First-principles data

compound, symmetry, system, theory, D(E) averaged from about 0.4 eV below to about 0.4 eV above EF [states/eV per atom]
scandium iridium palladium silicide Sc2IrPd3Si4, No. 21, "Ag_Pd (4-fold site), 1 of 9 replaced", DFT-HSE06, 0.336